Relaxed structures from a DFT study of these cases:
- solid Gd(C5Me5)2(C6H8N) (C6H8N has SMILES Cc1ccc(C)[n-]1); molecular crystal, hypothetical packing copied from the Y analogue
- gaseous Gd(C5Me5)2(C6H8N) (C6H8N has SMILES Cc1ccc(C)[n-]1); hypothetical packing copied from the Y analogue

They can include metastable forms, forms that only their symmetry keeps from distorting, and reference structures, such as a clean host or a free molecule. Many lattices were held, and may come from another functional.

The crystal (GdC26H38N), relaxed in rev-vdW-DF2 with the lattice free:
{"group": "P2_1/c", "cell": {"a": 9.224, "b": 15.171, "c": 16.379, "beta": 98.42}, "sites": [["C", "4e", 0.0061, 0.1912, 0.9188], ["C", "4e", 0.0129, 0.0072, 0.22], ["C", "4e", 0.029, 0.6079, 0.6295], ["C", "4e", 0.0346, 0.0807, 0.8], ["C", "4e", 0.0481, 0.5685, 0.2217], ["C", "4e", 0.0746, 0.5993, 0.9461], ["C", "4e", 0.1088, 0.0335, 0.1628], ["C", "4e", 0.1167, 0.5372, 0.6061], ["C", "4e", 0.1351, 0.1361, 0.7567], ["C", "4e", 0.1804, 0.1221, 0.16], ["C", "4e", 0.1936, 0.5368, 0.5316], ["C", "4e", 0.2179, 0.5958, 0.913], ["C", "4e", 0.2498, 0.7351, 0.4056], ["C", "4e", 0.2707, 0.0745, 0.4219], ["C", "4e", 0.3019, 0.6719, 0.8986], ["C", "4e", 0.3045, 0.5195, 0.9028], ["C", "4e", 0.3177, 0.7354, 0.1958], ["C", "4e", 0.4103, 0.7044, 0.6522], ["C", "4e", 0.4186, 0.5105, 0.3673], ["C", "4e", 0.4308, 0.2008, 0.6315], ["C", "4e", 0.4324, 0.5104, 0.1294], ["C", "4e", 0.4366, 0.1482, 0.9296], ["C", "4e", 0.4424, 0.6431, 0.8819], ["C", "4e", 0.4426, 0.549, 0.8832], ["C", "4e", 0.4686, 0.0834, 0.8742], ["C", "4e", 0.4854, 0.7252, 0.5869], ["Gd", "4e", 0.2506, 0.5922, 0.7528], ["H", "4e", 0.005, 0.6545, 0.9198], ["H", "4e", 0.0107, 0.5383, 0.9344], ["H", "4e", 0.0309, 0.1198, 0.3028], ["H", "4e", 0.0565, 0.2412, 0.883], ["H", "4e", 0.0834, 0.534, 0.1688], ["H", "4e", 0.0857, 0.178, 0.9749], ["H", "4e", 0.0862, 0.2006, 0.7366], ["H", "4e", 0.0914, 0.7207, 0.5602], ["H", "4e", 0.0932, 0.6095, 0.0138], ["H", "4e", 0.1066, 0.1708, 0.1247], ["H", "4e", 0.1138, 0.5404, 0.4743], ["H", "4e", 0.1415, 0.7231, 0.3684], ["H", "4e", 0.1457, 0.6026, 0.2543], ["H", "4e", 0.1575, 0.0824, 0.4344], ["H", "4e", 0.1623, 0.1029, 0.7012], ["H", "4e", 0.2046, 0.7399, 0.7015], ["H", "4e", 0.2129, 0.1505, 0.2221], ["H", "4e", 0.239, 0.1502, 0.7973], ["H", "4e", 0.2392, 0.7189, 0.4701], ["H", "4e", 0.2573, 0.0241, 0.028], ["H", "4e", 0.2704, 0.5923, 0.5312], ["H", "4e", 0.2797, 0.1185, 0.1301], ["H", "4e", 0.2872, 0.1209, 0.372], ["H", "4e", 0.2931, 0.6752, 0.1589], ["H", "4e", 0.298, 0.5154, 0.3605], ["H", "4e", 0.3268, 0.6867, 0.3863], ["H", "4e", 0.3298, 0.1812, 0.5906], ["H", "4e", 0.3446, 0.0973, 0.4771], ["H", "4e", 0.3545, 0.0228, 0.6642], ["H", "4e", 0.3634, 0.1409, 0.9757], ["H", "4e", 0.3696, 0.7148, 0.2579], ["H", "4e", 0.3715, 0.5331, 0.0698], ["H", "4e", 0.4062, 0.1981, 0.6954], ["H", "4e", 0.4523, 0.23, 0.1168], ["H", "4e", 0.4545, 0.5422, 0.313], ["H", "4e", 0.4624, 0.5494, 0.4225], ["H", "4e", 0.4716, 0.5704, 0.1639], ["H", "4e", 0.4834, 0.7115, 0.0553], ["N", "4e", 0.4396, 0.6175, 0.6767]]}

A free molecule (26 C, 1 Gd, 38 H and 1 N atoms), relaxed in rev-vdW-DF2:
66
pbc="F F F"
H 1.386 3.96 3.443
H -1.088 2.912 3.959
H 2.942 2.077 0.453
H 2.38 3.697 0
H 3.256 3.458 1.528
H -2.272 -2.951 1.254
H -1.524 -3.765 -0.137
H -1.209 -4.342 1.509
H 0.254 -3.773 -1.509
H 1.791 -2.951 -1.857
H 1.744 -4.296 -0.709
H -0.619 -0.489 3.755
H -1.707 -1.799 3.225
H -0.243 -2.177 4.146
H 3.247 -1.323 -1.084
H 3.619 -0.251 0.285
H 4.01 -1.976 0.374
H 2.972 0.363 2.36
H 1.478 0.575 3.289
H 2.57 -0.784 3.652
H -3.71 -0.932 -0.969
H -3.995 0.818 -0.85
H -4.193 -0.015 -2.401
H -3.034 2.791 -1.007
H -1.401 3.32 -0.528
H -1.983 3.587 -2.186
H -0.812 -2.678 -3.114
H -2.23 -2.592 -2.047
H -2.336 -2 -3.711
H 0.772 3.228 -1.762
H 1.936 2.018 -2.344
H 0.86 2.83 -3.493
H 2.131 -0.324 -3.006
H 1.115 -1.69 -3.516
H 1.164 -0.205 -4.482
H -2.642 1.573 0.911
H -1.976 0.058 1.613
H -2.701 1.238 2.653
C 0.821 3.272 2.817
C 1.23 2.761 1.586
C -0.456 2.718 3.093
N 0.257 1.933 1.077
C 2.51 3.01 0.855
C -1.346 -3.432 0.896
C 1.187 -3.407 -1.059
C -0.651 -1.517 3.36
C 3.253 -1.255 0.015
C 2.14 -0.178 2.833
C -3.57 0.031 -1.49
C -1.991 2.871 -1.346
C -1.67 -2.054 -2.83
C 0.911 2.402 -2.474
C 1.157 -0.595 -3.448
C -0.154 -2.523 0.993
C 0.943 -2.467 0.084
C 0.141 -1.653 2.092
C 1.903 -1.54 0.608
C 1.414 -1.055 1.859
C -2.129 0.29 -1.83
C -1.441 1.542 -1.777
C -1.249 -0.679 -2.402
C -0.126 1.336 -2.284
C -0.004 -0.033 -2.678
C -0.778 1.904 2.011
C -2.064 1.172 1.759
Gd -0.193 -0.046 -0.019

A free molecule (26 C, 1 Gd, 38 H and 1 N atoms), relaxed in rev-vdW-DF2:
66
pbc="F F F"
H 0.224 3.853 3.814
H -2.014 2.293 4.007
H 2.368 2.574 0.841
H 1.55 4.114 0.516
H 2.346 3.849 2.082
H 3.53 -0.546 -0.84
H 3.554 0.461 0.626
H 4.287 -1.151 0.643
H 2.62 0.756 2.661
H 1.043 0.581 3.45
H 2.361 -0.553 3.83
H 1.16 -3.505 -1.718
H 2.515 -2.363 -1.858
H 2.654 -3.782 -0.811
H -0.82 -0.917 3.632
H -1.556 -2.376 2.917
H -0.128 -2.518 3.954
H -1.699 -3.452 0.839
H -0.694 -3.966 -0.533
H -0.389 -4.614 1.087
H 0.045 -2.504 -3.358
H -1.444 -2.805 -2.437
H -1.533 -2.103 -4.058
H -3.334 -1.586 -1.42
H -3.989 0.051 -1.197
H -3.876 -0.65 -2.819
H 2.402 0.381 -2.78
H 1.749 -1.114 -3.483
H 1.567 0.428 -4.338
H -3.459 2.191 -1.126
H -2.023 2.996 -0.445
H -2.499 3.283 -2.133
H 0.227 3.451 -1.435
H 1.66 2.565 -1.999
H 0.527 3.25 -3.176
H -2.982 0.919 0.738
H -2.078 -0.481 1.412
H -3.123 0.439 2.441
C -0.129 3.119 3.091
C 0.484 2.803 1.88
C -1.282 2.301 3.2
N -0.248 1.842 1.224
C 1.745 3.361 1.3
C 3.43 -0.57 0.257
C 1.883 0.02 3.014
C 1.956 -2.997 -1.155
C -0.6 -1.894 3.174
C -0.668 -3.699 0.534
C -0.947 -2.097 -3.12
C -3.355 -0.569 -1.848
C 1.551 -0.043 -3.339
C -2.43 2.51 -1.348
C 0.591 2.744 -2.195
C 2.123 -1.17 0.692
C 1.442 -0.902 1.917
C 1.426 -2.226 0.017
C 0.306 -1.762 1.984
C 0.293 -2.578 0.808
C -0.865 -0.708 -2.559
C -1.978 0.007 -2.017
C 0.234 0.2 -2.659
C -1.577 1.364 -1.808
C -0.209 1.475 -2.187
C -1.332 1.53 2.042
C -2.41 0.576 1.615
Gd -0.18 -0.086 -0.042
